* cubic LaPb3 (110)/tetragonal CdGeAs2 (110) junction: r²SCAN+rVV10 shortest distance across 2.83 Å, interface dipole -1.34 eV
* rhombohedral CsICl2 (11-20)/tetragonal CuInS2 (101) junction, coincidence cell 2: r²SCAN+rVV10 work of separation 0.265 J/m², shortest distance across 2.65 Å, interface dipole -1.26 eV
* tetragonal HfO2 (100) deposited on cubic YN (100), coincidence cell 2: r²SCAN+rVV10 with HSE06 band edges valence offset (film less substrate) -2.58 eV, conduction offset (film less substrate) 2.66 eV
* film of cubic TiC (100) on tetragonal AlGaAs2 (100) [zincblende (110)]: r²SCAN+rVV10 with HSE06 band edges (remark: this method failed a lab check: a barrier's change between two metals on one substrate) electron barrier 0.635 eV, hole barrier 1.12 eV